DFT results

- potassium hexachloroniobate(V) [No. 146]: r2SCAN+rVV10 net magnetization 0.00 Bohr magnetons per atom